With PBE, we obtain for BiCuSeO in P4/nmm a computed electronic band gap of 0.4 eV. Experimentally, it has a band gap of 0.8 eV (ZrCuSiAs type).
With r2SCAN, we obtain for Rb2InCuCl6 in Fm-3m, No. 225 (+1.2% (001) biaxial strain) a computed electronic band gap of 0.2 eV.
With LDA, we obtain for SnFe3Ge2 in P-6m2, No. 187 (collinear AFM, moments changing sign from one (0001) plane to the next) a computed electronic band gap of 0.0 eV.
Calculations on PbHfS3 in Pnma (-0.5% uniaxial strain along [010]) with HSE06@PBE yield a computed electronic band gap of 2.4 eV.
With GW (G0W0 from PBE), we obtain for alpha-cesium lead bromide (-2% (111) biaxial strain) a computed electronic band gap of 2.7 eV.
With PBE, we obtain for cubic potassium hexabromostannate (biaxially strained by +1.5% in the (001) plane, cell otherwise fixed) a computed electronic band gap of 1.2 eV.
Calculations on AlB3N4 in R3m, No. 160 with GFN1-xTB (tight binding) yield a computed electronic band gap of 1.3 eV.
Calculations on TaWMoP3 in Cm (-2% biaxial strain in the (100) plane) with PBE yield a computed electronic band gap of 0.0 eV.